Simulation summary

[r²SCAN-D4/SMD//B3LYP-D4] aqueous cleavage of the Si-Si bond of SiH3-SiH3 (a cluster model of silicon) by F⁻, 3 further explicit waters, etchant at 1 mol/L, associative path (remark: this method missed its lab check): Gibbs energy barrier at 25 °C (largest rise from the reactants or any minimum reached first) = 93.9 kJ/mol, log10 of the Eyring rate per bond in s⁻¹ (25 °C, 1 mol/L of etchant) = -3.7
[ωB97M-V/SMD//B3LYP-D4] the aqueous cleavage of the Si-Si bond of Si(OSiH3)2(SiH3)-SiH3 (a cluster model of silicon under its native oxide) by OH⁻, 3 further explicit waters, etchant at 1 mol/L, associative path (remark: this method missed its lab check; rough, as its top isn't a saddle): Gibbs energy barrier at 25 °C (largest rise from the reactants or any minimum reached first) = 36.1 kJ/mol, log10 of the Eyring rate per bond in s⁻¹ (25 °C, 1 mol/L of etchant) = 6.5
[LC-ωPBE-D3(BJ)/SMD//B3LYP-D4] aqueous cleavage of the In-O bond of In(OH)2(H2O)-OSn(OH)3 (a cluster model of an oxide of In, Ga, Zn or Sn, such as IGZO or ITO) by HF2⁻, 3 further explicit waters, etchant at 1 mol/L, a path on which the metal first binds the new group (remark: this method missed its lab check; rough, as its top isn't a saddle; the metal has fewer neighbors than in many solids, so may react far more easily than its film; the metal may hold too few waters; ωB97M-V's barriers on metals are below measured ones; forms with a further bridge, which can be much lower, were left out): Gibbs energy barrier at 25 °C (largest rise from the reactants or any minimum reached first) = 31.9 kJ/mol, log10 of the Eyring rate per bond in s⁻¹ (25 °C, 1 mol/L of etchant) = 7.2
[PBE0-D3(BJ)/SMD//B3LYP-D4] the aqueous cleavage of the Si-O bond of Si(CH2Cl)(OH)2-OSiH3 (a cluster model of a low-k film or a silane's monolayer) by water, 3 further explicit waters, in pure water, associative path (remark: this method missed its lab check): Gibbs energy barrier at 25 °C (largest rise from the reactants or any minimum reached first) = 85.7 kJ/mol, log10 of the Eyring rate per bond in s⁻¹ (25 °C, in pure water) = -2.2